{"compound": "a bilayer of HfSSe (Se-Hf-S from the bottom) on ZrS2 in AbC AbC stacking", "system": "sites lettered from the bottom, anions in capitals, strained to a common lattice", "method": "rev-vdW-DF2", "remark": "not checked against measurements", "change in electrostatic potential from the bottom vacuum to the top vacuum [mV]": 50.1, "interlayer shear mode (SM) frequency for rigid layers [cm-1]": 19.3, "layer-breathing phonon frequency with the layers treated as rigid [cm-1]": 36.3}